Calculated properties

Formula, Symmetry, Case, Theory, Remark, ΔE_f [eV]
trigonal GaAl₂Sb₃, P3m1, "neutral Sb_Ga, 24-atom cell, from the pure elements", r2SCAN, doubtful, 1.99
tetragonal CuInSn₂P₄, I-4, "neutral V_Sn (site 1 of 2), 32-atom cell, from the pure elements", r2SCAN, doubtful: it includes the strain energy of another functional's geometry, 3.81